Q: What does DFT (r2SCAN) give for Y15AlZr16O56 in #166?
A: The ΔHf is -3.73 eV atom⁻¹.

Task: estimate the DFT (r2SCAN) result for Al2Te2Se in #44.
Answer: ΔHf -0.69 eV atom⁻¹

Q: What does DFT (r2SCAN) give for SmGaTe2 in #166?
A: The ΔHf is -1.08 eV atom⁻¹.

Task: estimate the DFT (r2SCAN) result for Pd4SnAs in #11.
Answer: ΔHf -0.42 eV atom⁻¹

Q: What does DFT (r2SCAN) give for Cu6InGe in #25?
A: The ΔHf is 0.01 eV atom⁻¹.

Q: What does HSEsol give for LiBa15Sn8Te24 in #1?
A: The ΔHf is -1.33 eV atom⁻¹.

Task: estimate the DFT (r2SCAN) result for dolomite-type MgSn(BO3)2.
Answer: ΔHf -2.52 eV atom⁻¹

Q: What does r2SCAN+rVV10 give for Ca3ZnMnO6 in #167?
A: The ΔHf is -2.75 eV atom⁻¹.

Task: estimate the DFT (r2SCAN) result for RbSnIO6 in #182.
Answer: ΔHf -1.18 eV atom⁻¹

Task: estimate the DFT (r2SCAN) result for rhombohedral Ca3SiO5 in R3m.
Answer: ΔHf -3.25 eV atom⁻¹
When it is measured, the formation enthalpy is -700.6 kcal/mol (hatrurite).

Q: What does r2SCAN+rVV10 give for dipotassium acetylide in #142?
A: The ΔHf is 0.14 eV atom⁻¹.

Q: What does r2SCAN+rVV10 give for HgSnBi2 in Pmmn?
A: The ΔHf is 0.10 eV atom⁻¹.